{"compound": "Ba3Lu4O9", "space_group": "R3", "method": "DFT-r2SCAN", "refractive indices for light polarised (across c)": 1.991, "refractive indices for light polarised (along c)": 2.027}
{"compound": "TaGe", "space_group": "P213", "method": "DFT-r2SCAN", "electron phonon coupling lambda": 0.33, "three lowest branches share of lambda [%]": 25, "superconducting temperature [K]": 0.00, "superconducting temperature anisotropic [K]": 0.00, "Sommerfeld coefficient with phonon enhancement [mJ/(K² mol of formula units)]": 1.9, "states of both spins at Fermi level [per eV per atom]": 0.30}